Computed values

When F₂ adsorption on fluorinated β-Ga₂O₃(010) (2.9 F_t and 8.7 F_br per nm²) (coverage 0.73 × 10¹⁴ cm⁻², molecular state) is calculated with r²SCAN+rVV10 (remark: the surface is metastable, as it has a lower form; at best metastable, as a reacted form is lower in r2SCAN+rVV10), the surface deformation energy is 0.04 eV, the energy cost of distorting the adsorbate from its free geometry to its adsorbed geometry is 0.03 eV, the interaction energy of the deformed adsorbate and surface is -0.45 eV, the nonlocal vdW term of the adsorption energy is -0.15 eV, the adsorption-induced change in zero-point energy is 0.03 eV and the harmonic wavenumber of the highest-frequency adsorbate mode is 824 cm⁻¹.